First-principles data

formula	system	theory	remark	initial-state oxygen 1s core-electron binding energy minus its mean value in the film without defects [eV]	defect-induced initial-state shift in the O 1s binding energy of the same atom [eV]
InGaZnO$_{4}$ in the amorphous state	O atom (bonded to 1 Ga and 2 Zn; 2.54 Å from the defect) at interstitial H (charge -1; as H on metal; nearest metals Zn at 1.7 Å, Zn at 1.7 Å, Ga at 2.2 Å, In at 2.8 Å and In at 3.0 Å)	r2SCAN meta-GGA	not checked against measurements; a learned potential made the glass; usually not the lowest form at this charge; without the cell's charged background, about 0.2 eV higher per unit of positive charge; with the core hole its sign may differ	-0.74	-0.39